β-Si3N4(0001) with 6.0 OH and 6.0 NH per nm², Si atom (bonded to 3 Cl and Si, and to O of the surface) of intact adsorbed Si2Cl6, coverage 0.67 per nm² by r²SCAN+rVV10 (remark: the surface is metastable, as it has a lower form; partly dissociated, with a bond stretched by over 18%; a bond of the surface opens) → shortest Si–Cl bond 2.06 Å, distance from Si to its farthest bonded Cl neighbor 2.47 Å, r(Si-Si) 2.36 Å, length of the Si-O bond to the substrate 1.65 Å, height h above the top non-H atom of the adsorbate-free slab 1.6 Å
otherwise clean Si(001)-2×1, band of the Si-Br stretch of Br bonded to Si (mixed with the motion of the slab's own bonds; one mode per cell) at the reacting site before the step Br* + H* → HBr(g) (at the two atoms of one dimer (Si-Br and Si-H)), 2.4 nm² cell by rev-vdW-DF2 → average interatomic distance in the bonds that stretch 2.269 Å
reaction Rh(acac)(cod)* + H* → Rh(cod)* + Hacac* on Rh(211) precovered with 11.2 H per nm², 1.78 nm² cell, Hacac: acetylacetone (enol), acac: acetylacetonate, cod: 1,5-cyclooctadiene by harmonic transition-state theory on rev-vdW-DF2 (remark: this method missed its lab check on clean surfaces' barriers; the barrier may be too high, as the path starts above the reactants' lowest state; the barrier may be too low, as DFT didn't follow the whole path; DFT didn't follow the whole path; may be too fast, as any rise to the separated fragments isn't counted) → log10 of the forward rate constant in site⁻¹ s⁻¹ at 200 °C and unit coverages -0.7, log10 of the forward rate constant in site⁻¹ s⁻¹ at 300 °C and unit coverages 1.7, log10 of the forward rate constant in site⁻¹ s⁻¹ at 400 °C and unit coverages 3.4
(100)-oriented Si$_{0.5}$Ge$_{0.5}$ in the 2×1 dimer reconstruction with one chemisorbed Cl at every dimer atom, C atom (in CH3; bonded to 3 H, and to Si of the surface) of reacted AlMe3 (split into C2H6AlCl (with Cl from the slab, on Cl) and CH3 (on Si)), surface concentration Γ = 0.82 nm⁻² by r²SCAN on r²SCAN+rVV10 geometries (remark: one random arrangement of the alloy; other products may be lower) → initial-state Bader charge of C (no core hole) -0.73 e, atoms-in-molecules (AIM) charge on C with the core vacancy present and its charge counted -1.46 e, number of electrons gained by the adsorbate on core-hole formation from Bader analysis, which overestimates the charge transfer 0.30
amorphous indium gallium zinc oxide with an atomic ratio of In:Ga:Zn = 1:4:1, In atom (with a share of the trapped electrons; neighbours O at 2.25, 2.26, 2.28 and 2.28 Å; nearest metal Ga at 2.93 Å; 4.62 Å from the defect) at interstitial H (charge -1; as a hydroxyl; nearest metals Ga at 2.4 Å, In at 2.7 Å, Ga at 3.0 Å, Ga at 3.3 Å and Ga at 3.4 Å) by HSE06 ΔSCF on r²SCAN geometries (remark: not checked against measurements; a learned potential made the glass; metals trap two of the electrons, and in HSE06 such forms are almost never as stable as charge +1; includes a lasting rearrangement of the glass; without the cell's charged background, about 0.2 eV higher per unit of positive charge) → XPS chemical shift ΔE$_b$ of the In 3d level relative to its mean in the defect-free film -0.26 eV
amorphous indium gallium zinc oxide with an atomic ratio of In:Ga:Zn = 3:2:1, O atom (of a hydroxyl; neighbours Ga at 1.85 Å (which has 4 O), Zn at 2.18 Å (5 O); H at 0.972 Å; 0.97 Å from the defect) at interstitial H (charge +1; as a hydroxyl; nearest metals Ga at 2.4 Å, Zn at 2.5 Å, Ga at 3.1 Å, In at 3.2 Å and Zn at 3.7 Å), 1 eV broadening applied, energy calibrant: measured ZnO peak by r²SCAN with a full core hole (remark: such values missed their lab check; a learned potential made the glass) → O K-edge onset energy (σ = 0.25 Mb) 533.62 eV, intensity-weighted mean energy of the O K-edge absorption (528–548 eV) 538.98 eV, O K-edge absorption peak energy (single peak) 536.5 eV
zinc blende Al$_{0.75}$Sc$_{0.25}$N co-doped with 4.17% Mg and 4.17% Hf on the cation sites, fully relaxed Al$_{32}$Sc$_{12}$Hf$_2$Mg$_2$N$_{48}$ supercell, one special quasi-random structure by r2SCAN meta-GGA (remark: not checked against measurements) → total energy difference with respect to the wurtzite phase 114.8 meV per formula unit
zirconium orthosilicate [I4$_1$/amd], H$_{\mathrm{i}}$ defect, charge -1, C2h symmetry, local vibrational mode: the highest of 2 by RPBE at r²SCAN's lattice (remark: rough, as the stretch pulls hard on its neighbours) → harmonic wavenumber ν̃ 2139 cm⁻¹
monoclinic hafnium dioxide, Nb$_{\mathrm{Hf}}$–La$_{\mathrm{Hf}}$ pair, lowest-energy configuration for each charge state by HSE06 hybrid DFT (remark: not checked against measurements) → lowest eigenvalue of the elastic dipole tensor in charge state 0 (positive for lattice expansion) 9.8 eV, intermediate eigenvalue of the elastic dipole tensor in charge state 0 (positive for lattice expansion) 14.2 eV, highest principal component of the elastic dipole tensor, P$_{max}$ (charge state 0, positive for expansion of the host) 19.6 eV
(101) surface of α-cristobalite SiO$_2$ with 4.9 Q³ silanols/nm², band of the O-H stretch of hydrogen-bonded OH bonded to Si (one mode per cell) at the reacting site before the step O-MoOCl3* + H → O-MoOCl2* + HCl (earlier: MoOCl4 binds at O-H and loses Cl as HCl), cell covering 1.6 square nanometres by DFT (PBEsol) (remark: not checked against measurements) → IR intensity per cell with the field normal to the surface 190 km/mol
reaction Ru(CH2CHCH2)2(cod)* → Ru(CH2CHCH2)(CH2CCH2)(cod)* + H* on Ru(0001) precovered with 7.5 NH per nm², 1.59 nm² cell, cod: 1,5-cyclooctadiene by rev-vdW-DF2 (remark: this method missed its lab check on clean surfaces' barriers; the layer has a lower arrangement that the search missed; any barrier to entering the layer is left out) → E$_a$,app (from the gas-phase reactant) -0.20 eV
rutile germanium oxide, Ni$_{\mathrm{Ge}}$ defect, charge -2, spin 1, about D2h symmetry, nucleus: Ge with 6 O at 1.81 to 1.96 Å, 3.39 Å from the atom with the most spin, mean of 4 alike by HSE06 hybrid DFT (remark: the isotropic part lacks core polarization) → isotropic hyperfine coupling A$_{iso}$ of the ⁷³Ge nucleus -1.04 MHz, ⁷³Ge axial hyperfine parameter b (defined by A∥ = a + 2b) -0.09 MHz
alpha-aluminium oxide, Ga$_{\mathrm{Al}}$–Ca$_{\mathrm{Al}}$ pair, charge state -1 by r2SCAN meta-GGA (remark: such values missed their lab check, which had only other elements) → initial-state Al 2p BE shift vs. pristine bulk (one atom, 2.7 Å from defect center) -0.52 eV, initial-state Al 2p BE shift vs. pristine bulk (one atom, 2.8 Å from defect center) -0.60 eV, initial-state Al 2p core-level shift (CLS) in binding energy vs. pristine bulk, mean over 2 atoms 3.6 Å from the defect centre -0.26 eV
GaF$_3$(01$\bar{1}$2) surface at its five-coordinated site, top Ga atom (originally bonded to 5 F) carrying 1 CH3CN, simulation cell with a 2.01 nm² cross-section parallel to the surface by r²SCAN+rVV10 → Bader charge of the Ga atom 2.22 e, net Bader charge of all ligands 0.16 e, outward movement of the Ga atom 0.22 Å, d$_{min}$(Ga–surface) 1.88 Å, number of surface bonds retained by the Ga atom 5
Re_4 cluster supported on bare rutile TiO$_2$(110), no chemical reaction with the support by rev-vdW-DF2 (remark: the same calculation in r2SCAN+rVV10 missed its lab check; rests on an intact structure that is metastable against reacting with the surface; depends on the slab's thickness) → heaped or upright minus flat-lying energy difference -0.02 eV
clean InP(110) surface, reaction Sb(CH3)3(g) → Sb(CH3)2* + CH3* (dissociative adsorption; Sb(CH3)2 goes to the P atom and CH3 to the In atom) at two top atoms that face each other across a trough (bare In and bare P), calculated in a cell of 1.47 square nanometers by transition-state theory on RPBE//r²SCAN+rVV10 (remark: r2SCAN+rVV10 missed its lab check on barriers) → log10 k for the surface reaction of the adsorbed reactant (k in s⁻¹, 400 °C) 2.1